Crystal & Symmetry & Method & Closest Ru–Si contact distance [Å] & Closest Lu–Si contact distance [Å] \\
\hline
tetragonal Ru$_3$Lu$_2$Si$_5$ & P4/mnc & r2SCAN & 2.38 & 2.78 \\